orthorhombic MnTe2 [Cmce, no. 64], (001) biaxial strain, ε = +0.8% by rev-vdW-DF2 → longest Mn–X distance (X = first-shell neighbor) 2.673 Å, relative change in the (001) interplanar spacing -0.924 %
orthorhombic Mn5Ni [Amm2, no. 38], uniaxial strain ε = +2% along [010] by DFT-r2SCAN → longest Mn–X distance (X = first-shell neighbor) 2.498 Å, average lateral strain -0.655 %
orthorhombic TaMnIr2 [Pmmm, no. 47], (001) biaxial strain, ε = +0.75% by DFT-PBEsol (remark: not the ground state) → longest Mn–X distance (X = first-shell neighbor) 2.746 Å, relative change in the (001) interplanar spacing -0.795 %
orthorhombic Mn2Co3Si [Cmmm, no. 65], (001) biaxial strain, ε = -3% by DFT-PBEsol → longest Mn–X distance (X = first-shell neighbor) 2.883 Å, relative change in the (001) interplanar spacing 3.657 %
monoclinic TiMnO4 [P21/c, no. 14], (001) biaxial strain, ε = -2% by DFT-r2SCAN → longest Mn–X distance (X = first-shell neighbor) 1.905 Å, relative change in the (001) interplanar spacing 1.506 %
orthorhombic MnCo4Ga3 [Pmmm, no. 47], (100) biaxial strain, ε = +2.4% by DFT-PBEsol → longest Mn–X distance (X = first-shell neighbor) 2.862 Å, relative change in the (100) interplanar spacing -2.943 %
V2MnSn5Si [C2], +3.6% biaxial strain in the (001) plane by DFT-r2SCAN → longest Mn–X distance (X = first-shell neighbor) 3.276 Å, relative change in the (001) interplanar spacing -3.281 %
orthorhombic MnB [Cmcm, no. 63], (010) biaxial strain, ε = -1.6% by DFT-PBEsol → longest Mn–X distance (X = first-shell neighbor) 2.194 Å, relative change in the (010) interplanar spacing 1.035 %
monoclinic Mg2Mn2S3Se [Cm, no. 8], uniaxial strain ε = +3% along [001] by DFT-HSE06 → longest Mn–X distance (X = first-shell neighbor) 2.539 Å, average lateral strain -0.969 %
orthorhombic Mn13Fe3 [Amm2, no. 38] by DFT-PBEsol (remark: doubtful) → longest Mn–X distance (X = first-shell neighbor) 2.536 Å
monoclinic CdMnSe2 [Cm, no. 8], (001) biaxial strain, ε = -1.6% by DFT-r2SCAN → longest Mn–X distance (X = first-shell neighbor) 2.550 Å, relative change in the (001) interplanar spacing 1.564 %
orthorhombic MnPtCo3Ni3 [Amm2, no. 38], (010) biaxial strain, ε = +0.5% by DFT-PBEsol → longest Mn–X distance (X = first-shell neighbor) 2.600 Å, relative change in the (010) interplanar spacing -0.637 %